With r2SCAN + spin-orbit coupling, we obtain for free holes in α-Na2PtO3 a S at carrier concentration 1e+18 cm⁻³ and T = 600 K of 801 uV/K, a S at carrier concentration 1e+19 cm⁻³ and T = 600 K of 602 uV/K, a S at carrier concentration 1e+20 cm⁻³ and T = 600 K of 404 uV/K and a S at carrier concentration 1e+21 cm⁻³ and T = 600 K of 206 uV/K.
Calculations on free carriers (electrons) in As2 O6 S1 (P2_12_12) with HSE06 + spin-orbit coupling yield a S at carrier concentration 1e+18 cm⁻³ and T = 600 K of -755 uV/K, a S at carrier concentration 1e+19 cm⁻³ and T = 600 K of -557 uV/K, a S at carrier concentration 1e+20 cm⁻³ and T = 600 K of -361 uV/K and a S at carrier concentration 1e+21 cm⁻³ and T = 600 K of -181 uV/K.